Simulation summary

## Ca5As4 (Cmce, #64)
r²SCAN + SOC results
remark: The undoped crystal's own electrons and holes change the coefficient by 10 μV/K or more up to 10¹⁹ per cm³ at 600 K and up to 10²⁰ at 900 K, and the second set's often at heavier doping and lower temperature too. Those values, of which some even have their sign reversed, hang on the gap, and on giving electrons and holes the same relaxation time. r2SCAN usually makes a gap too narrow. HSE06 gives these bands a gap of 0.80 eV
Seebeck coefficient S of the undoped material at 300 K: -4 μV/K
Seebeck coefficient S of the undoped material at 600 K: -49 μV/K
Seebeck coefficient S of the undoped material at 900 K: -74 μV/K